Within r2SCAN with half a core hole, an O atom (of a hydroxyl; neighbours In at 2.20 Å (which has 6 O), In at 2.21 Å (6 O), In at 2.38 Å (5 O); H at 0.967 Å; 0.97 Å from the defect) at interstitial H (charge +1; as a hydroxyl; nearest metals In at 2.6 Å, In at 2.7 Å, In at 2.7 Å, In at 3.0 Å and In at 3.1 Å) in amorphous InGaZnO_x (In/Ga/Zn molar ratio 4/1/1) (1 eV broadening, energy scale calibrated to ZnO's measured peak) (remark: not checked against measurements; a learned potential made the glass) is found to have an O K-edge XANES peak height (absolute cross section, peak 1 of 2) of 1.18 Mb and a peak absorption cross section at the oxygen K edge (2nd peak out of 2) of 1.10 Mb.
An O atom (neighbours In at 2.02 Å (which has 4 O), In at 2.10 Å (5 O), In at 2.12 Å (6 O); 3.16 Å from the defect) at an O vacancy (charge +2; the missing O was bonded to 2 In and 1 Ga; nearest metals Ga at 2.1 Å, In at 2.5 Å, In at 2.7 Å, In at 3.1 Å and In at 3.2 Å) in amorphous In-Ga oxide (In:Ga = 3:1) (1 eV broadening, energy scale calibrated to ZnO's measured peak) was studied in LAK with a full core hole on r2SCAN geometries (remark: not checked against measurements; a learned potential made the glass), where its O K-edge XANES peak height (absolute cross section, peak 1 of 4) equals 0.73 Mb, its peak absorption cross section at the oxygen K edge (2nd peak out of 4) equals 0.70 Mb, its O K-edge absorption cross section at the 3rd of 4 peaks equals 0.78 Mb and its oxygen K-edge X-ray absorption cross section at peak 4 of 4 equals 0.38 Mb.
An O atom (neighbours In at 2.12 Å (which has 4 O), In at 2.15 Å (5 O), Zn at 2.15 Å (4 O); 2.22 Å from the defect) at an O vacancy (charge +2; the missing O was bonded to 1 In, 1 Ga and 1 Zn; nearest metals In at 1.8 Å, Zn at 2.1 Å, Ga at 2.5 Å, Zn at 2.8 Å and Zn at 3.1 Å) in low-density a-InGaZnO4 model with ρ = 5.24 g·cm⁻³ (1 eV broadening, energy scale calibrated to ZnO's measured peak) was studied in r2SCAN with a full core hole (remark: not checked against measurements; a learned potential made the glass; includes a lasting rearrangement of the glass), where its O K-edge XANES peak height (absolute cross section, peak 1 of 3) equals 1.03 Mb, its peak absorption cross section at the oxygen K edge (2nd peak out of 3) equals 0.80 Mb and its O K-edge absorption cross section at the 3rd of 3 peaks equals 0.49 Mb.
An O atom (neighbours Zn at 1.97 Å (which has 4 O), In at 2.07 Å (5 O), Zn at 2.08 Å (5 O)) in amorphous ternary oxide containing indium and zinc in a mole ratio of 1 to 5 (defect-free, quenched sample 6, 1 eV broadening, energy scale calibrated to ZnO's measured peak) was studied in r2SCAN with a full core hole (remark: not checked against measurements; a learned potential made the glass), where its O K-edge XANES peak height (absolute cross section, peak 1 of 3) equals 0.93 Mb, its peak absorption cross section at the oxygen K edge (2nd peak out of 3) equals 0.78 Mb and its O K-edge absorption cross section at the 3rd of 3 peaks equals 0.36 Mb.
Within r2SCAN with a full core hole, an O atom (neighbours Ga at 1.95 Å (which has 4 O), Ga at 1.99 Å (4 O), Zn at 2.11 Å (5 O), In at 2.33 Å (5 O); 1.64 Å from the defect) at an O vacancy (charge +2; the missing O was bonded to 2 In, 1 Ga and 1 Zn; nearest metals Ga at 1.6 Å, Zn at 1.9 Å, In at 2.5 Å, In at 2.7 Å and In at 3.3 Å) in amorphous In-Ga-Zn oxide (In:Ga:Zn = 2:1:2) (1 eV broadening, energy scale calibrated to ZnO's measured peak) (remark: not checked against measurements; a learned potential made the glass; includes a lasting rearrangement of the glass) is found to have an O K-edge XANES peak height (absolute cross section, peak 1 of 2) of 1.23 Mb and a peak absorption cross section at the oxygen K edge (2nd peak out of 2) of 0.62 Mb.
Within LAK with a full core hole on r2SCAN geometries, an O atom (of a hydroxyl; neighbours Ga at 2.03 Å (which has 5 O), Zn at 2.04 Å (4 O), In at 2.16 Å (6 O); H at 0.994 Å; 0.99 Å from the defect) at interstitial H (charge +1; as a hydroxyl; nearest metals Zn at 2.4 Å, Ga at 2.5 Å, In at 2.7 Å, Zn at 2.8 Å and Zn at 2.9 Å) in amorphous InGaZnO_x (In/Ga/Zn molar ratio 1/2/1) (1 eV broadening, energy scale calibrated to ZnO's measured peak) (remark: not checked against measurements; a learned potential made the glass) is found to have an O K-edge XANES peak height (absolute cross section, peak 1 of 3) of 1.18 Mb, a peak absorption cross section at the oxygen K edge (2nd peak out of 3) of 1.31 Mb and an O K-edge absorption cross section at the 3rd of 3 peaks of 1.01 Mb.
An O atom (neighbours Ga at 1.90 Å (which has 4 O), Zn at 2.06 Å (4 O), In at 2.10 Å (4 O), In at 2.29 Å (5 O); 2.2 Å from the defect) at an O vacancy (charge +2; the missing O was bonded to 2 In, 1 Ga and 1 Zn; nearest metals In at 2.1 Å, Zn at 2.3 Å, Ga at 2.5 Å, In at 2.7 Å and In at 3.4 Å) in amorphous InGaZnO_x (In/Ga/Zn molar ratio 4/2/3) (1 eV broadening, energy scale calibrated to ZnO's measured peak) was studied in r2SCAN with half a core hole (remark: not checked against measurements; a learned potential made the glass), where its O K-edge XANES peak height (absolute cross section, peak 1 of 4) equals 0.98 Mb, its peak absorption cross section at the oxygen K edge (2nd peak out of 4) equals 0.97 Mb, its O K-edge absorption cross section at the 3rd of 4 peaks equals 0.92 Mb and its oxygen K-edge X-ray absorption cross section at peak 4 of 4 equals 0.59 Mb.
An O atom (neighbours Ga at 1.88 Å (which has 4 O), Ga at 1.88 Å (4 O), Ga at 1.94 Å (4 O); 2.22 Å from the defect) at an O vacancy (charge +2; the missing O was bonded to 2 In and 2 Ga; nearest metals Ga at 1.7 Å, Ga at 2.2 Å, In at 2.5 Å, In at 2.9 Å and Ga at 3.1 Å) in amorphous In-Ga oxide (In:Ga = 1:5) (1 eV broadening, energy scale calibrated to ZnO's measured peak) was studied in r2SCAN with a full core hole (remark: not checked against measurements; a learned potential made the glass; includes a lasting rearrangement of the glass), where its O K-edge XANES peak height (absolute cross section, peak 1 of 2) equals 1.63 Mb and its peak absorption cross section at the oxygen K edge (2nd peak out of 2) equals 0.41 Mb.
Within r2SCAN with a full core hole, an O atom (of a hydroxyl; neighbours Ga at 1.87 Å (which has 4 O), Ga at 2.20 Å (5 O), Ga at 2.31 Å (5 O); H at 1.008 Å; 1.01 Å from the defect) at interstitial H (charge +1; as a hydroxyl; nearest metals Ga at 2.2 Å, Ga at 2.4 Å, Ga at 2.7 Å, Ga at 2.7 Å and Ga at 2.8 Å) in amorphous In-Ga oxide (In:Ga = 1:2) (1 eV broadening, energy scale calibrated to ZnO's measured peak) (remark: not checked against measurements; a learned potential made the glass; includes a lasting rearrangement of the glass) is found to have an O K-edge XANES peak height (absolute cross section, peak 1 of 2) of 1.07 Mb and a peak absorption cross section at the oxygen K edge (2nd peak out of 2) of 1.66 Mb.
Within r2SCAN with a full core hole, an O atom (neighbours Ga at 1.83 Å (which has 4 O), Ga at 1.91 Å (4 O), Zn at 1.93 Å (4 O)) in amorphous ternary oxide containing gallium and zinc in a mole ratio of 2 to 1 (defect-free, quenched sample 2, 1 eV broadening, energy scale calibrated to ZnO's measured peak) (remark: not checked against measurements; a learned potential made the glass) is found to have an O K-edge XANES peak height (absolute cross section, peak 1 of 3) of 1.33 Mb, a peak absorption cross section at the oxygen K edge (2nd peak out of 3) of 0.69 Mb and an O K-edge absorption cross section at the 3rd of 3 peaks of 0.66 Mb.
Within r2SCAN with half a core hole, an O atom (neighbours Zn at 1.85 Å (which has 3 O), Zn at 1.94 Å (4 O), Zn at 1.95 Å (4 O)) in amorphous ternary oxide containing gallium and zinc in a mole ratio of 1 to 5 (defect-free, quenched sample 1, 1 eV broadening, energy scale calibrated to ZnO's measured peak) (remark: not checked against measurements; a learned potential made the glass) is found to have an O K-edge XANES peak height (absolute cross section, peak 1 of 3) of 1.06 Mb, a peak absorption cross section at the oxygen K edge (2nd peak out of 3) of 0.75 Mb and an O K-edge absorption cross section at the 3rd of 3 peaks of 0.56 Mb.
Within r2SCAN with half a core hole, an O atom (neighbours Zn at 1.91 Å (which has 4 O), Zn at 1.91 Å (4 O), In at 2.05 Å (6 O)) in amorphous ternary oxide containing indium and zinc in a mole ratio of 1 to 3 (defect-free, quenched sample 6, 1 eV broadening, energy scale calibrated to ZnO's measured peak) (remark: not checked against measurements; a learned potential made the glass) is found to have an O K-edge XANES peak height (absolute cross section, peak 1 of 2) of 0.68 Mb and a peak absorption cross section at the oxygen K edge (2nd peak out of 2) of 1.03 Mb.
An O atom (neighbours Ga at 1.83 Å (which has 4 O), Ga at 1.84 Å (4 O), Zn at 1.99 Å (4 O)) in amorphous InGaZnO_x (In/Ga/Zn molar ratio 1/3/6) (defect-free, quenched sample 7, 1 eV broadening, energy scale calibrated to ZnO's measured peak) was studied in r2SCAN with half a core hole (remark: not checked against measurements; a learned potential made the glass), where its O K-edge XANES peak height (absolute cross section, peak 1 of 3) equals 1.11 Mb, its peak absorption cross section at the oxygen K edge (2nd peak out of 3) equals 1.11 Mb and its O K-edge absorption cross section at the 3rd of 3 peaks equals 1.08 Mb.
Within r2SCAN with half a core hole, an O atom (neighbours In at 2.03 Å (which has 5 O), In at 2.05 Å (5 O), In at 2.09 Å (6 O)) in In2O3 in the amorphous state (defect-free, quenched sample 5, 1 eV broadening, energy scale calibrated to ZnO's measured peak) (remark: not checked against measurements; a learned potential made the glass) is found to have an O K-edge XANES peak height (absolute cross section, peak 1 of 2) of 0.93 Mb and a peak absorption cross section at the oxygen K edge (2nd peak out of 2) of 0.94 Mb.
Within r2SCAN with half a core hole, an O atom (neighbours Ga at 1.88 Å (which has 4 O), Ga at 1.93 Å (4 O), Ga at 1.94 Å (5 O); 2.36 Å from the defect) at an O vacancy (charge 0; the missing O was bonded to 3 Ga; nearest metals Ga at 1.5 Å, Ga at 1.6 Å, Ga at 2.1 Å, Ga at 3.2 Å and Ga at 3.4 Å) in Ga2O3 in the amorphous state (1 eV broadening, energy scale calibrated to ZnO's measured peak) (remark: not checked against measurements; a learned potential made the glass) is found to have an O K-edge XANES peak height (absolute cross section, peak 1 of 4) of 0.89 Mb, a peak absorption cross section at the oxygen K edge (2nd peak out of 4) of 0.88 Mb, an O K-edge absorption cross section at the 3rd of 4 peaks of 1.03 Mb and an oxygen K-edge X-ray absorption cross section at peak 4 of 4 of 1.03 Mb.
Within LAK with a full core hole on r2SCAN geometries, an O atom (neighbours Ga at 1.85 Å (which has 4 O), Zn at 1.99 Å (3 O), Zn at 2.07 Å (3 O), Zn at 2.10 Å (4 O); 2.45 Å from the defect) at an O vacancy (charge 0; the missing O was bonded to 1 Ga and 3 Zn; nearest metals Ga at 1.4 Å, Zn at 1.7 Å, Zn at 1.7 Å, Zn at 2.3 Å and Zn at 3.3 Å) in amorphous InGaZnO_x (In/Ga/Zn molar ratio 1/1/2) (1 eV broadening, energy scale calibrated to ZnO's measured peak) (remark: not checked against measurements; a learned potential made the glass) is found to have a σ_peak of the O K-edge absorption (single peak) of 1.03 Mb.
An O atom (neighbours Ga at 1.92 Å (which has 4 O), Ga at 1.97 Å (4 O), In at 2.18 Å (5 O); 2.51 Å from the defect) at an O vacancy (charge +2; the missing O was bonded to 1 In and 2 Ga; nearest metals Ga at 2.3 Å, In at 2.3 Å, Ga at 2.8 Å, Ga at 3.2 Å and Ga at 3.2 Å) in amorphous InGaZnO_x (In/Ga/Zn molar ratio 1/3/2) (1 eV broadening, energy scale calibrated to ZnO's measured peak) was studied in r2SCAN with a full core hole (remark: not checked against measurements; a learned potential made the glass), where its O K-edge XANES peak height (absolute cross section, peak 1 of 5) equals 1.17 Mb, its peak absorption cross section at the oxygen K edge (2nd peak out of 5) equals 0.72 Mb, its O K-edge absorption cross section at the 3rd of 5 peaks equals 0.69 Mb, its oxygen K-edge X-ray absorption cross section at peak 4 of 5 equals 0.64 Mb and its oxygen K-edge X-ray absorption cross section at peak 5 of 5 equals 0.57 Mb.
An O atom (of a hydroxyl; neighbours In at 2.13 Å (which has 6 O), In at 2.16 Å (6 O); H at 0.985 Å; 0.98 Å from the defect) at interstitial H (charge +1; as a hydroxyl; nearest metals In at 2.5 Å, In at 2.6 Å, In at 2.7 Å, In at 2.7 Å and Ga at 3.2 Å) in amorphous In-Ga oxide (In:Ga = 2:1) (1 eV broadening, energy scale calibrated to ZnO's measured peak) was studied in r2SCAN with half a core hole (remark: not checked against measurements; a learned potential made the glass), where its O K-edge XANES peak height (absolute cross section, peak 1 of 2) equals 0.70 Mb and its peak absorption cross section at the oxygen K edge (2nd peak out of 2) equals 1.25 Mb.
Within r2SCAN with half a core hole, an O atom (neighbours Zn at 2.10 Å (which has 4 O), In at 2.19 Å (5 O), Zn at 2.21 Å (5 O), In at 2.30 Å (6 O); 2.35 Å from the defect) at an O vacancy (charge +2; the missing O was bonded to 2 In and 2 Zn; nearest metals Zn at 2.1 Å, In at 2.3 Å, Zn at 2.5 Å, In at 3.0 Å and In at 3.6 Å) in amorphous In-Zn oxide (In:Zn = 1:1) (1 eV broadening, energy scale calibrated to ZnO's measured peak) (remark: not checked against measurements; a learned potential made the glass; includes a lasting rearrangement of the glass) is found to have an O K-edge XANES peak height (absolute cross section, peak 1 of 2) of 1.37 Mb and a peak absorption cross section at the oxygen K edge (2nd peak out of 2) of 0.80 Mb.
An O atom (neighbours Ga at 1.89 Å (which has 3 O), Ga at 1.98 Å (5 O), Ga at 2.06 Å (5 O); 3.02 Å from the defect) at an O vacancy (charge 0; the missing O was bonded to 3 Ga and 1 Zn; nearest metals Ga at 1.4 Å, Ga at 1.8 Å, Zn at 2.6 Å, Ga at 2.8 Å and Ga at 3.5 Å) in amorphous ternary oxide containing gallium and zinc in a mole ratio of 5 to 1 (1 eV broadening, energy scale calibrated to ZnO's measured peak) was studied in r2SCAN with half a core hole (remark: not checked against measurements; a learned potential made the glass; includes a lasting rearrangement of the glass), where its O K-edge XANES peak height (absolute cross section, peak 1 of 3) equals 0.89 Mb, its peak absorption cross section at the oxygen K edge (2nd peak out of 3) equals 1.33 Mb and its O K-edge absorption cross section at the 3rd of 3 peaks equals 0.42 Mb.
Within r2SCAN with a full core hole, an O atom (neighbours Ga at 1.82 Å (which has 4 O), In at 2.11 Å (6 O), In at 2.19 Å (5 O)) in amorphous InGaZnO_x (In/Ga/Zn molar ratio 3/1/1) (defect-free, quenched sample 7, 1 eV broadening, energy scale calibrated to ZnO's measured peak) (remark: not checked against measurements; a learned potential made the glass) is found to have an O K-edge XANES peak height (absolute cross section, peak 1 of 2) of 1.27 Mb and a peak absorption cross section at the oxygen K edge (2nd peak out of 2) of 0.36 Mb.
Within LAK with a full core hole on r2SCAN geometries, an O atom (neighbours In at 2.07 Å (which has 5 O), In at 2.10 Å (5 O), In at 2.12 Å (6 O), Zn at 2.19 Å (4 O)) in amorphous In-Zn oxide (In:Zn = 5:1) (defect-free, quenched sample 4, 1 eV broadening, energy scale calibrated to ZnO's measured peak) (remark: not checked against measurements; a learned potential made the glass) is found to have an O K-edge XANES peak height (absolute cross section, peak 1 of 2) of 1.09 Mb and a peak absorption cross section at the oxygen K edge (2nd peak out of 2) of 0.55 Mb.
An O atom (neighbours Zn at 1.94 Å (which has 5 O), In at 2.10 Å (6 O), In at 2.14 Å (6 O), In at 2.28 Å (5 O)) in amorphous ternary oxide containing indium and zinc in a mole ratio of 1 to 2 (defect-free, quenched sample 5, 1 eV broadening, energy scale calibrated to ZnO's measured peak) was studied in r2SCAN with half a core hole (remark: not checked against measurements; a learned potential made the glass), where its O K-edge XANES peak height (absolute cross section, peak 1 of 3) equals 0.87 Mb, its peak absorption cross section at the oxygen K edge (2nd peak out of 3) equals 0.88 Mb and its O K-edge absorption cross section at the 3rd of 3 peaks equals 0.90 Mb.
Within r2SCAN with a full core hole, an O atom (neighbours Ga at 1.82 Å (which has 4 O), Zn at 1.95 Å (5 O), Zn at 2.06 Å (4 O), In at 2.14 Å (6 O)) in amorphous InGaZnO_x (In/Ga/Zn molar ratio 2/1/3) (defect-free, quenched sample 5, 1 eV broadening, energy scale calibrated to ZnO's measured peak) (remark: not checked against measurements; a learned potential made the glass) is found to have an O K-edge XANES peak height (absolute cross section, peak 1 of 3) of 0.93 Mb, a peak absorption cross section at the oxygen K edge (2nd peak out of 3) of 0.96 Mb and an O K-edge absorption cross section at the 3rd of 3 peaks of 0.54 Mb.